When a Ca atom occupying a Hf lattice site in monoclinic HfO2 (P2_1/c) (charge -1, spin 1/2, about C1 symmetry, nucleus: O with 3 Hf at 2.04 to 2.16 Å, 2.65 Å from the atom with the most spin) is calculated with HSE06 (remark: this charge is never the stable one), the p-orbital spin population in the atom's PAW sphere is 0.066 electrons. We ran HSE06 on the Zr-Zr pair (Zr_Al–Zr_Al) in alpha-Al2O3 (R-3c) (charge +1, spin 1/2, about D3 symmetry, nucleus: O with 2 Al at 1.86 Å and 2 Zr at 2.16 Å, 2.16 Å from the atom with the most spin, mean of 3 alike) and found that its p-orbital spin population in the atom's PAW sphere is 0.015 electrons.